Within HSE06, a tungsten dopant on a hafnium site (WHf) in m-HfO2 (net magnetization 1 μB (q = +1), 2 μB (q = 0)) (remark: such values missed their lab check) is found to have a full width at half maximum of the emission band at 0 K for electron capture at charge +1 of 0.55 eV.